DFT results

Au<sub>2</sub>Te<sub>2</sub>Y<sub>7</sub> [Imm2] by r2SCAN+SOC → near-Fermi-level density of states (DOS, window half-width ≈ 0.4 eV) 0.832 states/eV per atom
HfS<sub>2</sub>SnTe<sub>2</sub> [P-3m1], neutral Sn<sub>Te</sub>, 24 atoms per supercell by OFR2 → near-Fermi-level density of states (DOS, window half-width ≈ 0.4 eV) 0.468 states/eV per atom
Cs<sub>2</sub>H<sub>6</sub>MnNa [P-3m1] by DFT-r2SCAN → maximum site-projected spin moment 1.724 Bohr magnetons
Al<sub>3</sub>Mo<sub>2</sub>V<sub>2</sub> [R-3m] by DFT-r2SCAN → formation energy per atom -0.24 eV per atom
Co<sub>9</sub>Ti<sub>2</sub>W [R3m], neutral Ti<sub>Co</sub> (site 1 of 3), 36-atom simulation cell, with respect to the elemental phases by DFT-r2SCAN → formation enthalpy 0.20 eV
Cu<sub>6</sub>Se<sub>8</sub>SnW [F-43m], Mn<sub>Cu</sub>, 1/24 substitution by CAM-B3LYP (remark: doubtful) → computed largest eigenvalue gap in the neighborhood of the Fermi level 3.522 eV, computed E<sub>LUMO</sub> − E<sub>HOMO</sub> 3.522 eV
SrPdAuSi2 [I-4m2], (100) surface, 6.5 Å film by GAM → near-Fermi-level density of states (DOS, window half-width ≈ 0.2 eV) 0.634 states/eV per atom
zinc-blende cadmium telluride, Gd<sub>Cd</sub>, 1/16 substitution by DFT-HSE06 → computed largest eigenvalue gap in the neighborhood of the Fermi level 1.515 eV, net spin magnetic moment per cell 6 Bohr magnetons, maximum site-projected spin moment 6.912 Bohr magnetons [observed: undoped CdTe (sphalerite, F-43m): band gap 1.5 eV (at Γ)]
ordered Hf<sub>0.5</sub>Zr<sub>2.5</sub>Ru<sub>2</sub> [P4/mmm], Pt<sub>Ru</sub> (site 1 of 2), Pt doping level: 12.5% by DFT-r2SCAN → unit cell dimension a 3.272 Å, unit cell dimension c 17.25 Å, average distance from the dopant site to its 8 nearest neighbors 2.847 Å, change in average atomic volume 0.726 %
ZnCP2 [I-42d] by DFT-r2SCAN → effective mass of electrons 0.61 m_0
Ag<sub>2</sub>GeS<sub>3</sub> [P2<sub>1</sub>/c] by TM (remark: doubtful: it includes the strain energy of another functional's geometry) → formation energy per atom -0.20 eV per atom [observed: Ag2GeS3 (Cmc21): formation enthalpy -198 kJ/mol (298 K, EMF)]
Cu<sub>7</sub>Ni<sub>5</sub> [P3m1], Mn<sub>Cu</sub> (site 6 of 7), Mn doping level: 4.76% by DFT-r2SCAN → near-Fermi-level density of states (DOS, window half-width ≈ 0.4 eV) 0.720 states/eV per atom, net spin magnetic moment per cell 13.29 Bohr magnetons, maximum site-projected spin moment 3.865 Bohr magnetons
FrHgLiSe<sub>2</sub> [I-4m2] by DFT-PBEsol → minimum optical phonon frequency ω<sub>min</sub> at the Γ point (imaginary modes negative) 40.04 cm-1
SrInBF6 [P1], sheet, 2 layers by TM (remark: doubtful) → CBM depth below vacuum 4.96 eV
TiV<sub>2</sub> [I4/mmm], (110) face, 10.7 Å thin film by DFT-PBEsol → near-Fermi-level density of states (DOS, window half-width ≈ 0.2 eV) 1.683 states/eV per atom
GeIKO<sub>6</sub> [P312], (11-20) face, 5.0 Å thin film by DFT-PBEsol → surface energy 0.78 J m-2